According to r2SCAN shifted to the HSE06 gap, monoclinic CsLiSeO$_3$·2H$_2$O (space group Cm, #8) has a threshold energy for direct absorption of 1 per micrometer of 6.28 eV, a calculated excess of the optical onset over the energy gap of 0.36 eV, a threshold energy for direct absorption of 10 per micrometer of 6.40 eV, an α$_{dir}$(589 nm) of 0.00 per μm and a η$_{max}$ of an ideal 0.5 μm thick solar cell (direct transitions only) of 0.0 %.
According to r2SCAN+U, monoclinic CsMnHP$_3$O$_{10}$ (space group C2, #5) has an electron occupation of the 5p subshell per cesium atom of 6.0, a DOS-weighted average of E − E$_{VBM}$ over occupied Cs 5p states of -6.18 eV, an electron occupation of the 3d subshell per manganese atom of 4.8, a DOS-weighted average of E − E$_{VBM}$ over occupied Mn 3d states of -3.57 eV, an electron occupation of the 1s subshell per hydrogen atom of 0.4 and a DOS-weighted average of E − E$_{VBM}$ over occupied H 1s states of -8.06 eV.